First-principles data

formula	space group	case	functional	remark	result
Rb2P2MnS6(010)	No. 14	d_slab = 12.2 Å	r2SCAN	-	net spin moment 0.45 Bohr magnetons per atom
TiV3(001)	No. 63	d_slab = 6.3 Å	HSEsol	-	calculated band gap 0.00 eV
K3H2F	Immm	Se substituting for F, 1 in 5	r2SCAN+rVV10	-	total magnetization of the cell 1 μB; highest spin moment of any atom 0.645 μB
SnTe3	No. 123	Bi-for-Sn substitution, sublattice concentration 1/8	WC	-	near-Fermi-level density of states (DOS, window half-width ≈ 0.4 eV) 0.463 states/eV per atom
Bi3TeS2	No. 164	P-for-S substitution (6-fold site), sublattice concentration 1/12	r2SCAN+D3(BJ)	-	lattice parameter a 4.174 Å; c 23.48 Å; average distance from the dopant site to its 6 nearest neighbors 2.915 Å; atomic volume change ΔΩ/Ω0 -1.487 %
YIn2GaAl3N7	No. 8	-	HSE06	-	calculated density 5.258 g cm⁻³; mean nearest-neighbor separation 1.960 Å; lattice parameter a 14.58 Å; unit-cell edge length b 3.299 Å; c 8.005 Å; lattice angle β of the conventional cell 111.4 deg
CoCrFeO4	No. 74	neutral H at an interstitial site, periodic cell with 28 atoms	HISS	not the ground state	total magnetization of the cell 43 μB; highest spin moment of any atom 4.093 μB
Sc12Ir2Te3Se	No. 174	-	BEEF-vdW	-	calculated band gap 0.00 eV
Sn3PbSSe2Te	No. 139	-	HSE06	doubtful: it includes the strain energy of another functional's geometry	heat of formation -0.37 eV atom⁻¹
Sc4HfN5(010)	No. 71	d_slab = 4.5 Å	r2SCAN	-	near-Fermi-level density of states (DOS, window half-width ≈ 0.2 eV) 0.339 states/eV per atom
Ga2Al3PAs4	No. 44	neutral Al antisite on the Ga site (next to 4 As), 30-atom supercell, elemental reference states	HSE06	doubtful: it includes the strain energy of another functional's geometry	E_form -0.35 eV
Sr3La3Si4	No. 5	neutral Sr antisite on the La site (site 1 of 2), periodic cell with 30 atoms	r2SCAN+SOC	-	near-Fermi-level density of states (DOS, window half-width ≈ 0.4 eV) 0.619 states/eV per atom
SrPd4Ag	No. 216	-	HSE12s	-	near-Fermi-level density of states (DOS, window half-width ≈ 0.4 eV) 0.482 states/eV per atom; Hill shear modulus 27.65 GPa; Hill-averaged Young's modulus 75.72 GPa; elastic tensor component C11 131.9 GPa; elastic tensor component C12 78.83 GPa; elastic tensor component C44 28.43 GPa
InSiS3	-	2D sheet	PBEsol+D3(BJ)	-	EA 4.43 eV
InAl3PAs3	No. 6	neutral As vacancy defect (site 1 of 6), 32-atom supercell, elemental reference states	r2SCAN	-	E_form 3.47 eV
Ca4Nb4SnGe3	No. 38	-	PET-MAD-S 1.6 (machine-learned potential)	-	vt (polycrystal) 2.668 km s⁻¹; Debye temperature from elastic constants 311.7 K
Zr3Fe2Ir	No. 123	-	LDA	-	calculated band gap 0.00 eV
LuCoH3	No. 63	-	HSE06	-	calculated band gap 0.00 eV
InSiO3(11-20)	No. 162	d_slab = 7.1 Å	r2SCAN	-	EA 4.54 eV
NaSc2BiO6	No. 146	Ca-for-Na substitution, sublattice concentration 1/4	LDA	doubtful	total magnetization of the cell 0.481 μB; highest spin moment of any atom 0.045 μB
CuB2C8N8	No. 12	2D sheet, 2-layer slab	rVV10	-	cleaving energy 0.47 J/m^2
InGa2Al3As6	No. 146	P-for-As substitution (site 2 of 4), sublattice concentration 1/24	PET-OMAD-S (machine-learned potential)	-	substitution energy -0.20 eV
CoCu2	P-6m2	(11-20) surface, 6.2 Å film	HSE06	-	net spin moment 0.65 Bohr magnetons per atom
LuMoO4Cl(010)	No. 2	d_slab = 11.9 Å	HISS+SOC	-	calculated smallest direct gap 4.680 eV